Simulation summary

## amorphous SiO2 film surface with an areal OH density of 4.1/nm², HfCl4 adsorbed on a full inhibitor layer of 1,3-dimethylimidazol-2-ylidene (bound by IMe + H* → C5H9N2*; 0.7 per nm²), 10 Pa gas pressure, 1.45 nm² cell
transition-state theory on rev-vdW-DF2//r2SCAN+rVV10 results
remark: not checked against measurements; one patch of a glass that a learned potential made; the slab has a lower form; with estimated vibrations
log10 of the equilibrium fractional coverage by the intact molecule at 250 °C, ignoring reactions: 0.0